Computed values

Nb2AsP (space group C2), Ta substituting for Nb (site 5 of 5), 1 in 16 by r²SCAN -> substitution energy E_sub 0.23 eV
intermetallic Ba2ZnAl7 (space group P-4m2), K_Ba, 1 in 8 by r²SCAN+D3(BJ)+SOC (remark: doubtful) -> substitution energy E_sub 1.72 eV